Computed values

PET-OMat-S (machine-learned potential) run on TiTa₂Te₄ in C2/m finished: volume = 24.2 Å³ per atom
HSE06 run on TaCrGe in P6̄2m, (101̄0) face, 11.6-Å-thick slab finished: calculated band gap = 0.00 eV
HSE06 run on Zr₇CrN₈ in R3̄m, neutral V_Zr (site 1 of 4), supercell size: 48 atoms finished: net spin moment of the cell = 7.378 μB, largest spin moment on one atom = 2.541 μB
PBEsol run on CoPd2 in I4/mmm finished: bulk modulus = 208 GPa
MS1 run on CaLaPt₄ in F4̄3m, neutral V_Pt, supercell size: 24 atoms finished: density of states within about 0.4 eV of the Fermi level = 0.582 states/eV per atom
GAM run on In₅P₂AsSb₂ in Cm, neutral V_In (next to 2 As and 2 P), pure-element reservoirs, 30-atom supercell (remark: doubtful) finished: defect formation energy = 3.22 eV
r2SCAN+rVV10 run on TiCr₃Te₈ in R3̄m finished: lattice constant a = 7.529 Å, lattice constant c = 19.87 Å, density = 6.256 g/cm³, mean distance to the nearest neighbour = 2.714 Å, mean spacing of the layers = 6.622 Å
PBEsol run on MgSc₃Pt₂ in Pmc2₁, Ti_Sc (site 1 of 3), 1-in-12 replacement finished: substitution energy = 0.79 eV
r²SCAN run on TiVO₄ in Imm2 finished: largest spin moment on one atom = 0.881 μB
PBEsol run on Mg4Sb2N in I4/mmm finished: volume = 19.2 Å³ per atom
HISS run on Ni₄Al in I4/m finished: density of states within about 0.2 eV of the Fermi level = 0.449 states/eV per atom
LDA run on UAl3 in Pm-3m finished: density of states within about 0.4 eV of the Fermi level = 1.495 states/eV per atom, largest spin moment on one atom = 1.748 μB